HSE06 predicts that Ga substituting for Al in Ti5Al2C3 (space group R-3m) (1 in 8) has a density of states within about 0.4 eV of the Fermi level of 0.252 states/eV per atom.
vdW-DF-cx predicts that Ca₂MgPd₂(100) (space group No. 71) (slab thickness = 4.3 Å) has a work function of 2.47 eV.
PBEsol gives CsCaHCl₂ (space group No. 123) an elastic constant C44 of 15.51 GPa, a Poisson's ratio (Hill average) of 0.249, a longitudinal speed of sound in a polycrystal of 3.998 km/s, a transverse speed of sound in a polycrystal of 2.310 km/s and an elastic Debye temperature of 256.0 K.
PET-OMat-S (machine-learned potential) predicts that neutral V_Cu in CsCuBr₃ (space group No. 20) (40-atom cell, chemical potentials of the pure elements) has a defect formation energy of 1.18 eV.
HSE06 gives PtGe₂(110) (space group No. 58) (slab thickness = 8.5 Å) (remark: doubtful: it includes the strain energy of another functional's geometry) a surface energy of 1.03 J/m2.
WC gives RbNa₂Au₃BiSb (space group No. 160) (remark: doubtful: it includes the strain energy of another functional's geometry) an energy of formation of -0.34 eV/atom.
vdW-DF2 predicts that MoGeO₂(112̄0) (space group No. 166) (slab thickness = 8.4 Å) (remark: doubtful: it includes the strain energy of another functional's geometry) has a surface energy of 0.66 J/m2.
r2SCAN predicts that the (010) surface of Zr2CoSi (space group Pmc21) (5.3 Å film) has a mean distance to the nearest neighbour of 2.378 Å, a distance between the film's outermost nuclei of 3.604 Å and a shortest distance between two atoms of 2.235 Å.
SevenNet-l3i5+D3(BJ) (machine-learned potential) predicts that Al₂S₂Se (space group No. 12) has a bulk modulus of 32 GPa.
PBEsol predicts that UPtSn (space group No. 189) has a net moment of 0.88 μB/atom.
HSE06 gives Sb_Se in BaYAgSSe₂ (space group No. 63) (1 out of 12) a theoretical gap between filled and empty levels of 0.000 eV.
r2SCAN+D3(BJ) gives Zr₃VTe₈ (space group No. 166) a volume of 30.6 Å³/atom.